First-principles data

[GFN1-xTB (tight binding)] tistarite (Ti2O3), +1.5% [1-100] uniaxial strain: density of states within about 0.2 eV of the Fermi level = 1.892 states/eV per atom, energy relative to the unstrained cell = 1.122 meV/atom, uniaxial stress, positive in tension = 2.457 GPa